First-principles data

formula; functional; remark; result
amorphous Y0.8Ga0.2O1.5 on 4H-SiC; r²SCAN with hybrid band edges; "a learned potential made the glass; this method failed a lab check: barrier for electrons"; electron barrier 0.037 eV
Pd(111) on SrHfO3(001); r²SCAN+rVV10 with HSE06 band edges; -; electron barrier 2.59 eV
YSi on Si(110), with segregated In; r²SCAN with HSE06 band edges; this method failed its lab check; "electron barrier 0.60 eV; hole barrier 0.52 eV"
Yb on GaN(10-10); r²SCAN with HSE06 band edges; this method failed its lab check; "electron barrier 0.78 eV; hole barrier 2.37 eV"
Pm-3m TiRu(110) on R-3c LaAlO3(11-20); r²SCAN+rVV10 with HSE06 band edges; this method failed a lab check: a barrier's change between two metals on one substrate; "electron barrier 1.09 eV; hole barrier 4.15 eV"
In2AsP(001)–Hf2Cu interface; r²SCAN with HSE06 band edges; this method failed its lab check; "electron barrier -0.23 eV; hole barrier 0.98 eV"
Cmcm TiSi2(010) on R-3 ZnTiO3(10-14); r²SCAN+rVV10 with HSE06 band edges; this method failed a lab check: a barrier's change between two metals on one substrate; "electron barrier 0.87 eV; hole barrier 3.89 eV"
InGaP2(100) (P-4m2) [zincblende (110)] covered by V2C(110) (Pbcn); r²SCAN+rVV10 with HSE06 band edges; this method failed a lab check: a barrier's change between two metals on one substrate; "electron barrier 1.00 eV; hole barrier 0.78 eV"
C2/m Pt3Si(110) on Cmcm MgTi2O5(110); r²SCAN+rVV10 with HSE06 band edges; this method failed a lab check: a barrier's change between two metals on one substrate; "electron barrier 1.08 eV; hole barrier 3.37 eV"
ZrGa2 on AlGaN2(10-10); r²SCAN with HSE06 band edges; this method failed its lab check; "electron barrier 1.53 eV; hole barrier 2.65 eV"
HfSe2(0001) (P-3m1) covered by RuAl(111) (Pm-3m); r²SCAN+rVV10 with HSE06 band edges; this method failed a lab check: a barrier's change between two metals on one substrate; "electron barrier 0.16 eV; hole barrier 0.84 eV"
Tl(0001) on SrO-ended SrTiO3(001) (cubic perovskite structure); r²SCAN+rVV10 with HSE06 band edges; -; electron barrier 1.06 eV
a-Ga0.7Ti0.3O1.65 on an InGaAs2 substrate; r²SCAN with hybrid band edges; "a learned potential made the glass; this method failed its lab check"; "electron barrier 1.625 eV; hole barrier 3.078 eV"
Au(111)/WSe2 monolayer junction; r²SCAN+rVV10 with HSE06 band edges; this method failed a lab check: a barrier's change between two contacts, against spectra; "electron barrier 0.925 eV; hole barrier 0.824 eV"
SnS2(0001) (P-3m1) covered by LaSb(100) (Fm-3m); r²SCAN+rVV10 with HSE06 band edges; this method failed a lab check: a barrier's change between two metals on one substrate; "electron barrier 0.22 eV; hole barrier 2.07 eV"
diamond(111)–TiCr2 interface; r²SCAN with HSE06 band edges; this method failed its lab check; "electron barrier 3.98 eV; hole barrier 1.31 eV"
Si(001)–CaSi interface, with segregated S; r²SCAN with HSE06 band edges; this method failed its lab check; "electron barrier 0.63 eV; hole barrier 0.49 eV"
AlN(000-1)–AuCu interface; r²SCAN with HSE06 band edges; this method failed its lab check; "electron barrier 4.18 eV; hole barrier 1.42 eV"
NbRh on Si(111); r²SCAN with HSE06 band edges; this method failed its lab check; "electron barrier 0.52 eV; hole barrier 0.60 eV"
Pmmn TaNi3(100) on F-43m AlAs(110); r²SCAN+rVV10 with HSE06 band edges; this method failed a lab check: a barrier's change between two metals on one substrate; "electron barrier 0.80 eV; hole barrier 1.18 eV"
Ce(001) on CaF2(111); r²SCAN+rVV10 with HSE06 band edges; -; electron barrier 2.19 eV
Pd(111) on Y2Si2O7(111); r²SCAN+rVV10 with HSE06 band edges; -; electron barrier 3.14 eV
a-Zr0.9La0.1O1.95 on a SiGe substrate; r²SCAN with hybrid band edges; "a learned potential made the glass; this method failed its lab check"; "electron barrier 1.502 eV; hole barrier 3.181 eV"
Fm-3m Rh2P(111) on P63/m Ca5P3O12F(11-20); r²SCAN+rVV10 with HSE06 band edges; this method failed a lab check: a barrier's change between two metals on one substrate; "electron barrier 4.09 eV; hole barrier 3.45 eV"
WC on Ge(111); r²SCAN with HSE06 band edges; this method failed its lab check; "electron barrier 0.57 eV; hole barrier 0.09 eV"
SiGe(110)–NbC interface; r²SCAN with HSE06 band edges; this method failed its lab check; "electron barrier 0.67 eV; hole barrier 0.37 eV"
Sn(100) on SnO2(101); r²SCAN+rVV10 with HSE06 band edges; -; electron barrier -0.24 eV
ThOTe(001) (P4/nmm) covered by ThSe(100) (Fm-3m); r²SCAN+rVV10 with HSE06 band edges; this method failed a lab check: a barrier's change between two metals on one substrate; "electron barrier -0.42 eV; hole barrier 0.96 eV"
a-Zr0.8Sm0.2O1.38N0.35 on a 4H-SiC substrate; r²SCAN with hybrid band edges; "a learned potential made the glass; this method failed a lab check: barrier for electrons; 4f levels left out"; electron barrier -0.176 eV
β-Ga2O3(001)–TaSi2 interface; r²SCAN with HSE06 band edges; this method failed its lab check; "electron barrier 0.30 eV; hole barrier 3.88 eV"
Ni2P on AlGaN2(0001); r²SCAN with HSE06 band edges; this method failed its lab check; "electron barrier 2.40 eV; hole barrier 1.78 eV"
CdS(10-10)–La3In interface; r²SCAN with HSE06 band edges; this method failed its lab check; "electron barrier -0.15 eV; hole barrier 2.31 eV"